{"compound": "vacant O site near the boundary between non-crystalline Al2O3 and non-crystalline SiO2", "system": "1.7 Å into the amorphous SiO2 from interface 1, at a site bonded to 2 Si", "method": "TASK", "remark": "one site in one model; a metastable level in HSE06; the same calculation in HSE06 missed its lab check", "transition level above valence band of amorphous Al2O3 (+1/0) [eV]": 1.77}
{"compound": "pseudomorphic Ru/Ir(111)", "method": "RPBE", "remark": "the same calculation in r2SCAN+rVV10 missed its lab check on wetting", "energy per atom to add monolayer 1 from the unstrained bulk metal (negative if it wets) [eV]": 0.21, "energy per atom to add monolayer 2 from the unstrained bulk metal [eV]": -0.11, "energy per atom to add monolayer 3 from the unstrained bulk metal [eV]": -0.04, "change in surface energy from the first monolayer, against the bulk metal [J/m²]": 0.52, "binding energy per atom of the first monolayer against free atoms (positive if bound) [eV]": 5.76, "energy per atom to bury the first monolayer under the substrate's top layer [eV]": -0.34}
{"compound": "Ti at the Σ7 symmetric tilt GB with (321) boundary plane and [-111] rotation axis in fcc Ir", "system": "one solute atom per 0.83 nm²", "method": "DFT (PBEsol)", "remark": "only its sign in r2SCAN was checked against measurements", "Rice-Wang change in the work of separation per solute atom (negative if embrittling) (solute left where the cleavage finds it) [eV]": 0.24}
{"compound": "interstitial F at the (101) twin boundary in MnP-type NiSi", "system": "one solute atom per 1.01 nm²", "method": "r2SCAN meta-GGA", "remark": "not checked against measurements; the fracture surfaces are metastable", "Rice-Wang change in the work of separation per solute atom (negative if embrittling) (solute at its most stable site on either fracture surface) [eV]": -2.61, "change in the work of separation per area (solute at its most stable site on either fracture surface) [J/m²]": -0.41, "free-surface segregation energy from an interstitial site in bulk NiSi (negative if bound) (solute at its most stable site on either fracture surface) [eV]": -4.61}
{"compound": "the gas-phase dissociative ionization e⁻ + WF4Cl2 → WF4Cl + Cl⁺ + 2 e⁻", "method": "B2GP-PLYP-D3(BJ)//ωB97X-D3(BJ)", "remark": "not checked against measurements", "thermochemical threshold energy at 0 K [eV]": 15.89}
{"compound": "RP Sr4Ti3O10", "system": "(001) film at -0.5% biaxial strain, space group Cmce", "method": "DFT (PBEsol)", "remark": "not checked against measurements", "lowest zone-center optical phonon (34-atom cell, no LO-TO splitting) [cm-1]": 51, "highest zone-center optical phonon (34-atom cell, no LO-TO splitting) [cm-1]": 826}
{"compound": "splitting of adsorbed SiHCl2 into adsorbed SiHCl and one chlorine adatom on the silicon-terminated (10-11) plane of hexagonal MoSi2", "method": "optB88-vdW//rev-vdW-DF2", "remark": "the same calculation in rev-vdW-DF2 missed its lab check", "activation barrier from the adsorbed reactant [eV]": 0.05}
{"compound": "4-atom tungsten nucleus on the clean monoclinic HfO2(-111) surface", "system": "lowest form found, unreacted with the surface", "method": "DFT (PBEsol)", "remark": "the same calculation in r2SCAN+rVV10 missed its lab check", "energy per atom relative to the bulk metal [eV]": 3.23, "binding energy per atom against free atoms (positive if bound) [eV]": 5.92}